Relaxed structures from a DFT study of the Si vacancy on Si-terminated ThSi2-type LaSi2(101)

They can include metastable forms and reference structures, such as a clean host or a free molecule. Learned potentials proposed many of the starting structures, and made any amorphous part.

A slab (La60Si143), relaxed in r2SCAN with the first 84 atoms held:
203
Lattice="13.1292 -14.378 0 13.1292 14.378 0 0 0 26" pbc="T T F"
La 8.753 -7.786 6.5
La 13.129 -7.786 6.5
La 17.506 -7.786 6.5
La 2.188 -0.597 6.5
La 6.565 -0.597 6.5
La 10.941 -0.597 6.5
La 15.317 -0.597 6.5
La 19.694 -0.597 6.5
La 24.07 -0.597 6.5
La 8.753 6.592 6.5
La 13.129 6.592 6.5
La 17.506 6.592 6.5
Si 13.129 -12.826 7.187
Si 6.565 -5.637 7.187
Si 10.941 -5.637 7.187
Si 15.317 -5.637 7.187
Si 19.694 -5.637 7.187
Si 4.376 1.552 7.187
Si 8.753 1.552 7.187
Si 13.129 1.552 7.187
Si 17.506 1.552 7.187
Si 21.882 1.552 7.187
Si 10.941 8.741 7.187
Si 15.317 8.741 7.187
Si 13.129 -10.602 7.898
Si 6.565 -3.413 7.898
Si 10.941 -3.413 7.898
Si 15.317 -3.413 7.898
Si 19.694 -3.413 7.898
Si 4.376 3.776 7.898
Si 8.753 3.776 7.898
Si 13.129 3.776 7.898
Si 17.506 3.776 7.898
Si 21.882 3.776 7.898
Si 10.941 10.965 7.898
Si 15.317 10.965 7.898
Si 10.941 -9.565 8.229
Si 15.317 -9.565 8.229
Si 4.376 -2.376 8.229
Si 8.753 -2.376 8.229
Si 13.129 -2.376 8.229
Si 17.506 -2.376 8.229
Si 21.882 -2.376 8.229
Si 6.565 4.814 8.229
Si 10.941 4.814 8.229
Si 15.317 4.814 8.229
Si 19.694 4.814 8.229
Si 13.129 12.002 8.229
Si 10.941 -7.34 8.94
Si 15.317 -7.34 8.94
Si 4.376 -0.151 8.94
Si 8.753 -0.151 8.94
Si 13.129 -0.151 8.94
Si 17.506 -0.151 8.94
Si 21.882 -0.151 8.94
Si 6.565 7.038 8.94
Si 10.941 7.038 8.94
Si 15.317 7.038 8.94
Si 19.694 7.038 8.94
Si 13.129 14.227 8.94
La 8.753 -5.191 9.627
La 13.129 -5.191 9.627
La 17.506 -5.191 9.627
La 2.188 1.998 9.627
La 6.565 1.998 9.627
La 10.941 1.998 9.627
La 15.317 1.998 9.627
La 19.694 1.998 9.627
La 24.07 1.998 9.627
La 8.753 9.187 9.627
La 13.129 9.187 9.627
La 17.506 9.187 9.627
La 8.753 -9.118 10.669
La 13.129 -9.118 10.669
La 17.506 -9.118 10.669
La 2.188 -1.929 10.669
La 6.565 -1.929 10.669
La 10.941 -1.929 10.669
La 15.317 -1.929 10.669
La 19.694 -1.929 10.669
La 24.07 -1.929 10.669
La 8.753 5.26 10.669
La 13.129 5.26 10.669
La 17.506 5.26 10.669
Si 13.129 -14.095 11.304
Si 6.569 -6.905 11.309
Si 10.943 -6.906 11.303
Si 15.316 -6.906 11.303
Si 19.689 -6.904 11.309
Si 4.377 0.283 11.304
Si 8.754 0.286 11.305
Si 13.129 0.286 11.302
Si 17.505 0.286 11.305
Si 21.881 0.284 11.304
Si 10.938 7.472 11.306
Si 15.32 7.472 11.306
Si 13.129 -11.872 12.045
Si 6.569 -4.687 12.075
Si 10.948 -4.698 12.078
Si 15.31 -4.698 12.078
Si 19.689 -4.687 12.075
Si 4.383 2.504 12.063
Si 8.749 2.509 12.065
Si 13.129 2.508 12.063
Si 17.509 2.509 12.065
Si 21.876 2.504 12.063
Si 10.94 9.692 12.063
Si 15.318 9.693 12.063
Si 10.93 -10.876 12.399
Si 15.328 -10.876 12.4
Si 4.377 -3.685 12.408
Si 8.757 -3.679 12.407
Si 13.129 -3.699 12.409
Si 17.501 -3.679 12.407
Si 21.881 -3.685 12.409
Si 6.564 3.513 12.412
Si 10.937 3.507 12.405
Si 15.321 3.507 12.405
Si 19.695 3.513 12.412
Si 13.129 10.693 12.409
Si 10.94 -8.656 13.026
Si 15.319 -8.656 13.026
Si 4.383 -1.464 13.047
Si 13.129 -1.468 13.047
Si 21.876 -1.464 13.047
Si 10.937 5.728 13.049
Si 15.321 5.728 13.049
Si 13.129 12.915 13.044
Si 8.752 -1.459 13.051
Si 17.506 -1.46 13.051
Si 6.558 5.736 13.056
Si 19.7 5.736 13.056
La 8.779 -6.496 13.63
La 17.479 -6.496 13.63
La 2.194 0.686 13.618
La 6.567 0.695 13.619
La 10.941 0.7 13.617
La 15.318 0.7 13.617
La 19.691 0.695 13.619
La 24.064 0.686 13.617
La 8.745 7.885 13.621
La 13.129 7.882 13.622
La 17.514 7.885 13.621
La 13.129 -6.523 13.658
La 13.129 -10.438 14.842
La 4.396 4.003 14.948
La 8.736 4.017 14.942
La 13.129 4.028 14.939
La 17.522 4.017 14.942
La 21.863 4.003 14.949
La 10.935 11.188 14.942
La 15.323 11.188 14.942
La 6.58 -3.2 14.967
La 10.943 -3.173 14.956
La 15.315 -3.173 14.957
La 19.679 -3.2 14.967
Si 10.937 -8.271 15.436
Si 15.321 -8.271 15.435
Si 4.386 -1.069 15.482
Si 8.757 -1.055 15.491
Si 17.502 -1.056 15.491
Si 21.873 -1.068 15.482
Si 13.13 -1.044 15.477
Si 6.541 6.149 15.5
Si 10.917 6.125 15.489
Si 15.341 6.125 15.49
Si 19.718 6.149 15.5
Si 13.129 13.305 15.48
Si 4.375 1.181 15.947
Si 8.757 1.196 15.95
Si 13.13 1.206 15.932
Si 17.501 1.196 15.948
Si 21.883 1.181 15.947
Si 10.943 8.372 15.941
Si 15.315 8.372 15.941
Si 13.129 -13.208 15.96
Si 6.593 -5.989 16.034
Si 19.665 -5.989 16.034
Si 11.11 -6.055 16.069
Si 15.148 -6.056 16.07
Si 13.13 -4.938 16.404
Si 8.859 -5.209 16.507
Si 17.4 -5.209 16.509
Si 8.765 9.198 16.541
Si 17.493 9.198 16.541
Si 8.831 -7.613 16.625
Si 17.427 -7.613 16.625
Si 2.198 -0.426 16.644
Si 24.061 -0.426 16.644
Si 2.185 1.983 16.583
Si 6.563 1.996 16.577
Si 10.944 2.006 16.586
Si 15.315 2.006 16.587
Si 19.695 1.997 16.577
Si 24.073 1.983 16.581
Si 13.128 6.762 16.618
Si 13.129 9.162 16.595
Si 6.567 -0.411 16.651
Si 10.953 -0.4 16.651
Si 15.306 -0.4 16.651
Si 19.691 -0.411 16.651
Si 8.723 6.792 16.653
Si 17.535 6.792 16.653

A slab (La60Si143), relaxed in r2SCAN with the first 84 atoms held:
203
Lattice="13.1292 -14.378 0 13.1292 14.378 0 0 0 26" pbc="T T F"
La 8.753 -7.786 6.5
La 13.129 -7.786 6.5
La 17.506 -7.786 6.5
La 2.188 -0.597 6.5
La 6.565 -0.597 6.5
La 10.941 -0.597 6.5
La 15.317 -0.597 6.5
La 19.694 -0.597 6.5
La 24.07 -0.597 6.5
La 8.753 6.592 6.5
La 13.129 6.592 6.5
La 17.506 6.592 6.5
Si 13.129 -12.826 7.187
Si 6.565 -5.637 7.187
Si 10.941 -5.637 7.187
Si 15.317 -5.637 7.187
Si 19.694 -5.637 7.187
Si 4.376 1.552 7.187
Si 8.753 1.552 7.187
Si 13.129 1.552 7.187
Si 17.506 1.552 7.187
Si 21.882 1.552 7.187
Si 10.941 8.741 7.187
Si 15.317 8.741 7.187
Si 13.129 -10.602 7.898
Si 6.565 -3.413 7.898
Si 10.941 -3.413 7.898
Si 15.317 -3.413 7.898
Si 19.694 -3.413 7.898
Si 4.376 3.776 7.898
Si 8.753 3.776 7.898
Si 13.129 3.776 7.898
Si 17.506 3.776 7.898
Si 21.882 3.776 7.898
Si 10.941 10.965 7.898
Si 15.317 10.965 7.898
Si 10.941 -9.565 8.229
Si 15.317 -9.565 8.229
Si 4.376 -2.376 8.229
Si 8.753 -2.376 8.229
Si 13.129 -2.376 8.229
Si 17.506 -2.376 8.229
Si 21.882 -2.376 8.229
Si 6.565 4.814 8.229
Si 10.941 4.814 8.229
Si 15.317 4.814 8.229
Si 19.694 4.814 8.229
Si 13.129 12.002 8.229
Si 10.941 -7.34 8.94
Si 15.317 -7.34 8.94
Si 4.376 -0.151 8.94
Si 8.753 -0.151 8.94
Si 13.129 -0.151 8.94
Si 17.506 -0.151 8.94
Si 21.882 -0.151 8.94
Si 6.565 7.038 8.94
Si 10.941 7.038 8.94
Si 15.317 7.038 8.94
Si 19.694 7.038 8.94
Si 13.129 14.227 8.94
La 8.753 -5.191 9.627
La 13.129 -5.191 9.627
La 17.506 -5.191 9.627
La 2.188 1.998 9.627
La 6.565 1.998 9.627
La 10.941 1.998 9.627
La 15.317 1.998 9.627
La 19.694 1.998 9.627
La 24.07 1.998 9.627
La 8.753 9.187 9.627
La 13.129 9.187 9.627
La 17.506 9.187 9.627
La 8.753 -9.118 10.669
La 13.129 -9.118 10.669
La 17.506 -9.118 10.669
La 2.188 -1.929 10.669
La 6.565 -1.929 10.669
La 10.941 -1.929 10.669
La 15.317 -1.929 10.669
La 19.694 -1.929 10.669
La 24.07 -1.929 10.669
La 8.753 5.26 10.669
La 13.129 5.26 10.669
La 17.506 5.26 10.669
Si 13.129 -14.095 11.304
Si 6.57 -6.904 11.308
Si 10.943 -6.906 11.303
Si 15.315 -6.906 11.303
Si 19.689 -6.904 11.308
Si 4.377 0.284 11.304
Si 8.754 0.286 11.305
Si 13.129 0.286 11.302
Si 17.504 0.286 11.305
Si 21.881 0.284 11.304
Si 10.939 7.472 11.306
Si 15.32 7.472 11.306
Si 13.129 -11.872 12.045
Si 6.569 -4.687 12.075
Si 10.948 -4.699 12.078
Si 15.31 -4.698 12.078
Si 19.689 -4.687 12.075
Si 4.382 2.504 12.062
Si 8.749 2.509 12.065
Si 13.129 2.508 12.063
Si 17.509 2.509 12.065
Si 21.876 2.504 12.062
Si 10.94 9.693 12.062
Si 15.318 9.693 12.062
Si 10.93 -10.876 12.4
Si 15.329 -10.875 12.4
Si 4.377 -3.686 12.408
Si 8.757 -3.679 12.406
Si 13.129 -3.699 12.409
Si 17.501 -3.679 12.406
Si 21.881 -3.685 12.408
Si 6.564 3.513 12.413
Si 10.937 3.507 12.405
Si 15.321 3.507 12.405
Si 19.694 3.513 12.412
Si 13.129 10.693 12.41
Si 10.94 -8.655 13.027
Si 15.318 -8.655 13.027
Si 4.383 -1.464 13.047
Si 13.129 -1.468 13.047
Si 21.875 -1.464 13.047
Si 10.937 5.728 13.049
Si 15.321 5.728 13.049
Si 13.129 12.915 13.044
Si 8.752 -1.46 13.05
Si 17.506 -1.46 13.05
Si 6.558 5.736 13.055
Si 19.7 5.736 13.055
La 8.779 -6.495 13.63
La 17.48 -6.495 13.629
La 2.194 0.686 13.617
La 6.567 0.694 13.619
La 10.941 0.7 13.617
La 15.317 0.7 13.617
La 19.691 0.694 13.619
La 24.064 0.686 13.618
La 8.745 7.885 13.621
La 13.129 7.882 13.623
La 17.513 7.884 13.621
La 13.129 -6.522 13.658
La 13.13 -10.438 14.843
La 4.396 4.003 14.949
La 8.736 4.016 14.942
La 13.129 4.027 14.94
La 17.522 4.016 14.941
La 21.863 4.003 14.948
La 10.934 11.189 14.941
La 15.325 11.189 14.941
La 6.58 -3.201 14.968
La 10.943 -3.173 14.956
La 15.315 -3.173 14.955
La 19.678 -3.201 14.967
Si 10.936 -8.271 15.436
Si 15.324 -8.27 15.437
Si 4.386 -1.068 15.481
Si 8.757 -1.056 15.49
Si 17.502 -1.056 15.49
Si 21.872 -1.069 15.481
Si 13.13 -1.045 15.476
Si 6.542 6.149 15.497
Si 10.916 6.124 15.489
Si 15.343 6.124 15.488
Si 19.717 6.149 15.498
Si 13.13 13.304 15.48
Si 4.375 1.181 15.947
Si 8.757 1.195 15.95
Si 13.129 1.206 15.934
Si 17.502 1.196 15.949
Si 21.884 1.181 15.947
Si 10.945 8.371 15.94
Si 15.313 8.372 15.94
Si 13.128 -13.208 15.958
Si 6.592 -5.99 16.035
Si 19.667 -5.989 16.035
Si 11.11 -6.055 16.069
Si 15.147 -6.054 16.07
Si 13.128 -4.937 16.405
Si 8.858 -5.209 16.507
Si 17.399 -5.21 16.506
Si 8.768 9.197 16.54
Si 17.491 9.197 16.54
Si 8.829 -7.614 16.624
Si 17.432 -7.614 16.625
Si 2.198 -0.426 16.643
Si 24.061 -0.427 16.643
Si 2.184 1.982 16.581
Si 6.564 1.996 16.576
Si 10.943 2.005 16.589
Si 15.315 2.005 16.588
Si 19.695 1.995 16.578
Si 24.073 1.982 16.584
Si 13.132 6.758 16.619
Si 13.129 9.158 16.604
Si 6.568 -0.411 16.651
Si 10.953 -0.401 16.651
Si 15.306 -0.401 16.651
Si 19.691 -0.412 16.651
Si 8.724 6.792 16.652
Si 17.537 6.792 16.652

A slab (La60Si143), relaxed in r2SCAN with the first 84 atoms held:
203
Lattice="13.1292 -14.378 0 13.1292 14.378 0 0 0 26" pbc="T T F"
La 8.753 -7.786 6.5
La 13.129 -7.786 6.5
La 17.506 -7.786 6.5
La 2.188 -0.597 6.5
La 6.565 -0.597 6.5
La 10.941 -0.597 6.5
La 15.317 -0.597 6.5
La 19.694 -0.597 6.5
La 24.07 -0.597 6.5
La 8.753 6.592 6.5
La 13.129 6.592 6.5
La 17.506 6.592 6.5
Si 13.129 -12.826 7.187
Si 6.565 -5.637 7.187
Si 10.941 -5.637 7.187
Si 15.317 -5.637 7.187
Si 19.694 -5.637 7.187
Si 4.376 1.552 7.187
Si 8.753 1.552 7.187
Si 13.129 1.552 7.187
Si 17.506 1.552 7.187
Si 21.882 1.552 7.187
Si 10.941 8.741 7.187
Si 15.317 8.741 7.187
Si 13.129 -10.602 7.898
Si 6.565 -3.413 7.898
Si 10.941 -3.413 7.898
Si 15.317 -3.413 7.898
Si 19.694 -3.413 7.898
Si 4.376 3.776 7.898
Si 8.753 3.776 7.898
Si 13.129 3.776 7.898
Si 17.506 3.776 7.898
Si 21.882 3.776 7.898
Si 10.941 10.965 7.898
Si 15.317 10.965 7.898
Si 10.941 -9.565 8.229
Si 15.317 -9.565 8.229
Si 4.376 -2.376 8.229
Si 8.753 -2.376 8.229
Si 13.129 -2.376 8.229
Si 17.506 -2.376 8.229
Si 21.882 -2.376 8.229
Si 6.565 4.814 8.229
Si 10.941 4.814 8.229
Si 15.317 4.814 8.229
Si 19.694 4.814 8.229
Si 13.129 12.002 8.229
Si 10.941 -7.34 8.94
Si 15.317 -7.34 8.94
Si 4.376 -0.151 8.94
Si 8.753 -0.151 8.94
Si 13.129 -0.151 8.94
Si 17.506 -0.151 8.94
Si 21.882 -0.151 8.94
Si 6.565 7.038 8.94
Si 10.941 7.038 8.94
Si 15.317 7.038 8.94
Si 19.694 7.038 8.94
Si 13.129 14.227 8.94
La 8.753 -5.191 9.627
La 13.129 -5.191 9.627
La 17.506 -5.191 9.627
La 2.188 1.998 9.627
La 6.565 1.998 9.627
La 10.941 1.998 9.627
La 15.317 1.998 9.627
La 19.694 1.998 9.627
La 24.07 1.998 9.627
La 8.753 9.187 9.627
La 13.129 9.187 9.627
La 17.506 9.187 9.627
La 8.753 -9.118 10.669
La 13.129 -9.118 10.669
La 17.506 -9.118 10.669
La 2.188 -1.929 10.669
La 6.565 -1.929 10.669
La 10.941 -1.929 10.669
La 15.317 -1.929 10.669
La 19.694 -1.929 10.669
La 24.07 -1.929 10.669
La 8.753 5.26 10.669
La 13.129 5.26 10.669
La 17.506 5.26 10.669
Si 13.137 -14.093 11.296
Si 6.569 -6.903 11.309
Si 10.94 -6.903 11.303
Si 15.321 -6.905 11.316
Si 19.672 -6.91 11.324
Si 4.366 0.277 11.292
Si 8.755 0.282 11.304
Si 13.13 0.291 11.304
Si 17.508 0.289 11.31
Si 21.879 0.281 11.308
Si 10.942 7.474 11.306
Si 15.321 7.471 11.307
Si 4.388 2.491 12.025
Si 13.12 -11.879 12.055
Si 6.569 -4.686 12.078
Si 10.947 -4.691 12.072
Si 15.309 -4.688 12.065
Si 19.678 -4.688 12.072
Si 8.754 2.5 12.062
Si 13.119 2.511 12.068
Si 17.513 2.51 12.07
Si 21.877 2.5 12.067
Si 10.934 9.688 12.069
Si 15.317 9.693 12.057
Si 10.92 -10.869 12.397
Si 15.313 -10.885 12.392
Si 4.379 -3.687 12.414
Si 8.758 -3.672 12.41
Si 13.13 -3.68 12.395
Si 17.495 -3.681 12.43
Si 21.877 -3.677 12.402
Si 6.585 3.517 12.372
Si 10.93 3.517 12.405
Si 15.317 3.508 12.41
Si 19.699 3.515 12.415
Si 13.126 10.691 12.416
Si 10.943 -8.653 13.037
Si 15.332 -8.667 13.016
Si 4.354 -1.462 13.036
Si 13.114 -1.451 13.044
Si 17.516 -1.451 13.046
Si 13.152 12.918 13.029
Si 8.746 -1.454 13.065
Si 21.896 -1.458 13.064
Si 6.543 5.724 13.09
Si 10.927 5.735 13.057
Si 15.322 5.729 13.053
Si 19.706 5.738 13.056
La 8.78 -6.491 13.63
La 13.132 -6.503 13.645
La 2.191 0.725 13.636
La 6.542 0.688 13.59
La 10.929 0.712 13.623
La 15.317 0.708 13.623
La 19.699 0.704 13.628
La 24.094 0.682 13.605
La 8.738 7.887 13.604
La 13.127 7.879 13.625
La 17.519 7.881 13.629
La 17.451 -6.466 13.721
La 4.46 3.968 14.808
La 13.052 -10.463 14.91
La 10.934 -3.151 14.946
La 15.253 -3.084 14.894
La 19.778 -3.137 14.909
La 15.321 11.174 14.946
La 6.593 -3.204 14.976
La 8.69 4.023 14.953
La 13.11 4.039 14.952
La 17.519 4.015 14.958
La 21.888 4 14.957
La 10.911 11.163 14.978
Si 10.927 -8.246 15.446
Si 15.006 -8.208 15.406
Si 4.383 -1.055 15.432
Si 13.134 13.308 15.428
Si 17.519 -1.076 15.508
Si 8.741 -1.042 15.513
Si 13.099 -1.019 15.484
Si 21.913 -1.044 15.514
Si 10.885 6.134 15.499
Si 15.325 6.121 15.489
Si 19.728 6.143 15.499
Si 6.474 6.152 15.542
Si 15.2 -5.94 15.949
Si 6.592 -5.997 16.043
Si 19.54 -5.963 16.019
Si 8.695 1.205 16.011
Si 13.111 1.226 15.953
Si 17.52 1.182 15.958
Si 21.929 1.196 16.019
Si 10.918 8.375 16.007
Si 15.325 8.361 15.968
Si 13.402 -13.253 16.138
Si 11.14 -6.03 16.081
Si 4.109 1.166 16.1
Si 13.15 -4.895 16.391
Si 6.466 1.989 16.443
Si 8.867 -5.205 16.503
Si 24.159 1.965 16.462
Si 8.658 9.201 16.465
Si 17.118 -7.925 16.635
Si 8.807 -7.608 16.618
Si 6.48 -0.408 16.574
Si 10.927 -0.387 16.639
Si 15.297 -0.404 16.636
Si 19.72 -0.414 16.633
Si 24.184 -0.428 16.589
Si 10.914 2.018 16.571
Si 15.323 1.991 16.604
Si 19.708 1.992 16.578
Si 8.675 6.789 16.604
Si 13.085 6.769 16.617
Si 17.528 6.779 16.648
Si 13.138 9.174 16.566
Si 17.497 9.189 16.559
Si 2.22 -0.345 16.654
Si 15.585 -9.687 17.092
Si 17.329 -5.61 17.087

A slab (La60Si143), relaxed in r2SCAN with the first 84 atoms held:
203
Lattice="13.1292 -14.378 0 13.1292 14.378 0 0 0 26" pbc="T T F"
La 8.753 -7.786 6.5
La 13.129 -7.786 6.5
La 17.506 -7.786 6.5
La 2.188 -0.597 6.5
La 6.565 -0.597 6.5
La 10.941 -0.597 6.5
La 15.317 -0.597 6.5
La 19.694 -0.597 6.5
La 24.07 -0.597 6.5
La 8.753 6.592 6.5
La 13.129 6.592 6.5
La 17.506 6.592 6.5
Si 13.129 -12.826 7.187
Si 6.565 -5.637 7.187
Si 10.941 -5.637 7.187
Si 15.317 -5.637 7.187
Si 19.694 -5.637 7.187
Si 4.376 1.552 7.187
Si 8.753 1.552 7.187
Si 13.129 1.552 7.187
Si 17.506 1.552 7.187
Si 21.882 1.552 7.187
Si 10.941 8.741 7.187
Si 15.317 8.741 7.187
Si 13.129 -10.602 7.898
Si 6.565 -3.413 7.898
Si 10.941 -3.413 7.898
Si 15.317 -3.413 7.898
Si 19.694 -3.413 7.898
Si 4.376 3.776 7.898
Si 8.753 3.776 7.898
Si 13.129 3.776 7.898
Si 17.506 3.776 7.898
Si 21.882 3.776 7.898
Si 10.941 10.965 7.898
Si 15.317 10.965 7.898
Si 10.941 -9.565 8.229
Si 15.317 -9.565 8.229
Si 4.376 -2.376 8.229
Si 8.753 -2.376 8.229
Si 13.129 -2.376 8.229
Si 17.506 -2.376 8.229
Si 21.882 -2.376 8.229
Si 6.565 4.814 8.229
Si 10.941 4.814 8.229
Si 15.317 4.814 8.229
Si 19.694 4.814 8.229
Si 13.129 12.002 8.229
Si 10.941 -7.34 8.94
Si 15.317 -7.34 8.94
Si 4.376 -0.151 8.94
Si 8.753 -0.151 8.94
Si 13.129 -0.151 8.94
Si 17.506 -0.151 8.94
Si 21.882 -0.151 8.94
Si 6.565 7.038 8.94
Si 10.941 7.038 8.94
Si 15.317 7.038 8.94
Si 19.694 7.038 8.94
Si 13.129 14.227 8.94
La 8.753 -5.191 9.627
La 13.129 -5.191 9.627
La 17.506 -5.191 9.627
La 2.188 1.998 9.627
La 6.565 1.998 9.627
La 10.941 1.998 9.627
La 15.317 1.998 9.627
La 19.694 1.998 9.627
La 24.07 1.998 9.627
La 8.753 9.187 9.627
La 13.129 9.187 9.627
La 17.506 9.187 9.627
La 8.753 -9.118 10.669
La 13.129 -9.118 10.669
La 17.506 -9.118 10.669
La 2.188 -1.929 10.669
La 6.565 -1.929 10.669
La 10.941 -1.929 10.669
La 15.317 -1.929 10.669
La 19.694 -1.929 10.669
La 24.07 -1.929 10.669
La 8.753 5.26 10.669
La 13.129 5.26 10.669
La 17.506 5.26 10.669
Si 13.136 -14.097 11.294
Si 6.568 -6.902 11.307
Si 10.942 -6.898 11.307
Si 15.309 -6.896 11.3
Si 19.71 -6.905 11.313
Si 4.371 0.285 11.297
Si 8.757 0.283 11.309
Si 13.128 0.282 11.305
Si 17.507 0.281 11.306
Si 21.88 0.281 11.307
Si 10.941 7.475 11.305
Si 15.32 7.474 11.308
Si 13.119 -11.876 12.034
Si 6.57 -4.683 12.076
Si 10.947 -4.693 12.091
Si 15.303 -4.702 12.117
Si 19.692 -4.69 12.086
Si 4.39 2.506 12.05
Si 8.755 2.502 12.072
Si 13.128 2.504 12.063
Si 17.511 2.504 12.063
Si 21.875 2.5 12.065
Si 10.935 9.69 12.068
Si 15.318 9.695 12.059
Si 10.92 -10.862 12.383
Si 15.321 -10.899 12.392
Si 4.379 -3.681 12.412
Si 8.757 -3.672 12.409
Si 13.123 -3.688 12.403
Si 17.503 -3.668 12.383
Si 21.88 -3.675 12.411
Si 6.578 3.522 12.388
Si 10.941 3.508 12.412
Si 15.322 3.504 12.409
Si 19.694 3.511 12.416
Si 13.127 10.693 12.414
Si 15.315 -8.684 12.993
Si 10.937 -8.646 13.026
Si 4.355 -1.456 13.038
Si 10.938 5.731 13.045
Si 15.322 5.727 13.048
Si 13.153 12.92 13.033
Si 8.745 -1.455 13.069
Si 13.131 -1.468 13.057
Si 17.503 -1.464 13.06
Si 21.885 -1.457 13.065
Si 6.563 5.727 13.087
Si 19.702 5.736 13.05
La 8.772 -6.491 13.633
La 17.481 -6.488 13.577
La 2.19 0.726 13.623
La 6.542 0.694 13.597
La 10.941 0.699 13.624
La 15.318 0.699 13.627
La 19.694 0.694 13.625
La 24.093 0.688 13.595
La 8.757 7.888 13.641
La 13.128 7.881 13.627
La 17.515 7.884 13.622
La 13.145 -6.507 13.692
La 13.031 -10.43 14.815
La 4.485 4.011 14.867
La 13.134 4.016 14.947
La 17.528 4.007 14.945
La 15.322 11.187 14.949
La 6.579 -3.19 14.969
La 10.937 -3.163 14.964
La 15.315 -3.203 15.016
La 19.669 -3.189 14.959
La 8.728 4.011 14.956
La 21.879 3.997 14.952
La 10.933 11.192 14.955
Si 15.272 -8.217 15.286
Si 10.927 -8.254 15.441
Si 4.376 -1.027 15.439
Si 13.136 13.34 15.434
Si 13.13 -1.054 15.486
Si 17.497 -1.064 15.496
Si 21.885 -1.061 15.508
Si 8.743 -1.043 15.518
Si 10.94 6.124 15.483
Si 15.351 6.122 15.484
Si 19.719 6.141 15.495
Si 6.592 6.176 15.575
Si 13.121 1.196 15.949
Si 6.586 -5.997 16.022
Si 8.71 1.205 16.003
Si 17.514 1.187 15.961
Si 21.929 1.187 15.995
Si 10.959 8.365 15.975
Si 15.329 8.365 15.958
Si 13.406 -13.205 16.102
Si 11.073 -6.058 16.134
Si 19.729 -5.961 16.139
Si 4.098 1.196 16.089
Si 15.086 -6.145 16.376
Si 17.444 -5.134 16.375
Si 13.081 -4.928 16.437
Si 6.474 1.998 16.429
Si 24.157 1.978 16.442
Si 17.497 -7.512 16.485
Si 8.83 -5.195 16.507
Si 8.805 9.246 16.531
Si 17.506 9.197 16.549
Si 8.834 -7.603 16.636
Si 6.491 -0.398 16.582
Si 10.95 -0.405 16.634
Si 15.306 -0.418 16.646
Si 19.687 -0.421 16.631
Si 24.147 -0.416 16.575
Si 2.2 -0.332 16.643
Si 10.932 1.999 16.578
Si 15.317 1.981 16.62
Si 19.709 1.984 16.573
Si 13.156 6.762 16.632
Si 13.149 9.164 16.602
Si 8.823 6.824 16.696
Si 17.546 6.788 16.653
Si 15.541 -8.216 17.686
